Computed values

Within PBEsol+D3(BJ)-ATM, Sc<sub>3</sub>Au<sub>2</sub>Al<sub>4</sub> in C2/m (in the Sc<sub>3</sub>Au<sub>2</sub>Ga<sub>4</sub> lattice) is found to have a calculated band gap of 0.00 eV.

FeRu3Al12 in Amm2 (-1.5% biaxial strain in the (001) plane) was studied in r²SCAN, where its lattice constant a equals 6.373 Å, its lattice constant b equals 8.960 Å, its lattice constant c equals 9.174 Å, its density equals 4.329 g/cm³, its mean distance to the nearest neighbour equals 2.395 Å and its shortest distance from Al to its first shell of neighbours equals 2.344 Å.

ScInN2 in R-3m was studied in r²SCAN (remark: without LO-TO splitting), where its highest zone-center phonon frequency equals 598 cm⁻¹.

Within r²SCAN, Sb5Ga3N4As4 in R3m is found to have a volume of 22.4 Å³ per atom.

Within DFT-LDA, γ-ZrH in P42/mmc (+1.6% biaxial strain in the (001) plane, other dimensions held) is found to have an energy relative to the unstrained cell of 4.785 meV/atom and a mean in-plane stress, positive in tension of 3.877 GPa.

Within PBEsol+SOC, Fe<sub>2</sub>Pt<sub>5</sub>Zn in I4/mmm (ferromagnetic configuration) is found to have a density of states within about 0.4 eV of the Fermi level of 0.800 states/eV per atom, a largest spin moment on one atom of 2.905 μB and a largest orbital moment on one atom, in size of 0.054 μB.

Mg<sub>4</sub>ZnS<sub>5</sub> in R3m was studied in GGA-PBEsol, where its hole mass (harmonic mean over directions) equals 0.624 m_e.

MgCd<sub>3</sub>Se<sub>4</sub> in P2<sub>1</sub>/m (in the MgCd<sub>3</sub>S<sub>4</sub> lattice) was studied in HSE, where its calculated band gap equals 0.71 eV.

Mg<sub>3</sub>Zn<sub>3</sub>Se<sub>2</sub>Te<sub>4</sub> in P3m1 was studied in HSE, where its calculated band gap equals 2.27 eV.

Within r²SCAN, Nb<sub>7</sub>Ni<sub>6</sub> in R-3m (+2% strain along the [1-100] axis, no transverse cell relaxation) is found to have a calculated band gap of 0.00 eV.

Y<sub>6</sub>NbS<sub>12</sub> in R-3 was studied in GGA-PBEsol, where its formation energy equals -1.78 eV per atom.

Within GGA-PBEsol, MnReIr8 in P4/m (spins up-up-down) is found to have a mean distance to the nearest neighbour of 2.674 Å.

Pt<sub>2</sub>NiSi<sub>3</sub> in R3m ((11-20)-plane biaxial strain: -1%) was studied in HSE, where its calculated band gap equals 0.00 eV.

Within GGA-PBEsol, TiTa<sub>2</sub>NiSi<sub>4</sub> in Pmm2 (at 1.5 GPa) is found to have a density of states within about 0.2 eV of the Fermi level of 0.656 states/eV per atom.

Measurements on CuBr (F-43m) find a C11 of 43.5 GPa, a C12 of 34.9 GPa and a C44 of 14.7 GPa. gamma-copper(I) bromide was studied in PET-MAD-S 1.6 (machine-learned potential), where its shear modulus (Hill average) equals 10.99 GPa, its Young's modulus (Hill average) equals 30.82 GPa, its elastic constant C11 equals 60.08 GPa, its elastic constant C12 equals 48.91 GPa, its elastic constant C44 equals 17.24 GPa and its Poisson's ratio (Hill average) equals 0.402.

Within PET-OMAD-S (machine-learned potential), Pb<sub>2</sub>HfS<sub>4</sub> in Pbam is found to have a lowest optical phonon at the zone centre (negative if imaginary) of 29.93 cm⁻¹.

Within PET-OMat-S+D3(BJ) (machine-learned potential), Bi5SbS4Te5 in P3m1 (+1% biaxial strain in the (0001) plane) is found to have a volume of 29.9 Å³ per atom.

TiZrSnS6 in R-3 (R-3 order with 0% unlike pairs) was studied in r²SCAN+rVV10, where its volume equals 21.9 Å³ per atom.

BaSrHgPb in F-43m was studied in GGA-PBEsol, where its volume equals 34.3 Å³ per atom.

NbSeSH in R3m (-4.5% strain along the [11-20] axis, no transverse cell relaxation) was studied in TM, where its hole mass (harmonic mean over directions) equals 0.727 m_e.

Ta7VC4 in Pm was studied in r²SCAN, where its calculated band gap equals 0.00 eV.

Pb2SiS4 in P21/m was studied in HSE, where its formation energy equals -0.66 eV per atom.

Sn<sub>2</sub>CdO<sub>2</sub>I<sub>2</sub> in C2/m was studied in vdW-DF-cx (remark: without LO-TO splitting), where its highest zone-center phonon frequency equals 417 cm⁻¹.

Hf<sub>2</sub>Ti<sub>3</sub>Fe in R-3m was studied in MACE-MPA-0 (machine-learned potential), where its lowest optical phonon at the zone centre (negative if imaginary) equals 57.14 cm⁻¹.

Within GGA-PBEsol, HfZr<sub>3</sub>Ti<sub>4</sub>Ge<sub>4</sub> in Amm2 is found to have a density of states within about 0.4 eV of the Fermi level of 0.896 states/eV per atom.

CuFeBr<sub>2</sub>I<sub>2</sub> in P1 ((010)-plane biaxial strain: -1%) was studied in SCAN0, where its net magnetic moment equals 0.00 μB per atom.

Within GGA-PBEsol, Ag2Al2STe3 in P1 is found to have a calculated band gap of 1.09 eV.

Within r²SCAN, Tl<sub>2</sub>CaMn<sub>2</sub>Te<sub>4</sub> in C2/m is found to have a density of 5.979 g/cm³, a mean distance to the nearest neighbour of 2.932 Å, a lattice constant a of 16.81 Å, a lattice constant b of 4.419 Å, a lattice constant c of 8.479 Å and a β of the conventional cell of 109.5 °.

Within PET-OMAD-S (machine-learned potential), RhAg<sub>3</sub>Cu<sub>4</sub> in P2/m ((001)-plane biaxial strain: +2.4%) is found to have a volume of 14.1 Å³ per atom.

Within rMS-RPBEl, W<sub>2</sub>AlInS<sub>8</sub> in C2/m (C2/m configuration, 0% heteroatomic pairs) is found to have a calculated band gap of 0.23 eV.

Cs2HI in P4/mbm was studied in r²SCAN, where its hole mass (harmonic mean over directions) equals 3.206 m_e.

BaCo<sub>3</sub>O<sub>4</sub> in Cmmm was studied in GGA-PBEsol, where its volume equals 14.3 Å³ per atom.